First-principles data

| Formula | Symmetry | System | Method | Remark | ²⁷Al isotropic hyperfine coupling constant [MHz] | b(²⁷Al) = (A∥ − A_iso)/2 [MHz] |
|---|---|---|---|---|---|---|
| wurtzite AlN | P63mc | Li on Al's site next to S on N's site, charge +1, spin 1, about Cs symmetry, nucleus: Al with 4 N at 1.88 to 1.90 Å, 4.62 Å from the atom with the most spin, mean of 2 alike | DFT-HSE06 | the isotropic part lacks core polarization | 1.40 | 0.48 |
| α-Al2O3 | R-3c | C on Al's site next to Ga on Al's site, charge +3, spin 1, about C1 symmetry, nucleus: Al with 6 O at 1.82 to 1.99 Å, 1.88 Å from the atom with the most spin | DD-PBE0 on HSE06 geometries | the isotropic part lacks core polarization | -13.1 | 0.66 |